Simulation summary

Formula  Space group  Case  Method  Result
Ge4S2SeTe  Pm  -  rev-vdW-DF2  average volume per atom 24 Å³ per atom
Cr₂HfAlN₄  P2/m  -  PET-OMat-S (machine-learned potential)  frequency of the lowest Γ-point optical mode (negative values denote imaginary frequencies) 146.3 cm^-1
α-Ta2C  P-3m1  at 10 GPa  PBE  electronic density of states near the Fermi level (within about 0.2 eV) 0.231 states/eV per atom; orientationally averaged unscreened plasma frequency 3.674 eV; ħω_p,ab 3.538 eV; Drude plasma energy ħω_p along the c axis 3.931 eV; ⟨ρλ⟩ (orientational average) 22.27 10⁻¹⁶ Ω m²; ρλ perpendicular to the c-axis 23.96 10⁻¹⁶ Ω m²
CuPt  P4/mmm  [100], [001] shear strain component = +2.25%  r²SCAN  nearest-neighbor distance averaged over all atoms 2.559 Å; shortest center-to-vertex distance in the Pt coordination polyhedron 2.612 Å; first-shell Pt bond distance (max.) 2.849 Å